Computed values

1. CsLaRh4As4 in P4/mmm: r²SCAN+rVV10 density ρ 7.68 g/cc, ΔE vs. competing phases 60 meV/atom, energy of cohesion 4.89 eV/atom, Fermi-level density of states 0.45 per eV per atom
2. Hf in Rh at 750 °C and −0.8 GPa: PBEsol barriers and modes in the five-frequency model (remark: positive pressure is hydrostatic tension) log base 10 of the solute diffusivity in square centimeters per second -20.83